First-principles data

Si_Cu substitution at the CSL Σ5 (310)[001] symmetric tilt boundary in θ CuAl2, preferred segregation site, areal solute density 1/0.91 nm⁻²
functional: r²SCAN
smallest Si-Cu spacing around the Si solute: 2.29 Å
smallest Si-Al spacing around the Si solute: 2.52 Å
Si solute charge from Bader analysis: -1.98 e
atomic volume of the Si solute (Voronoi): 13.6 Å3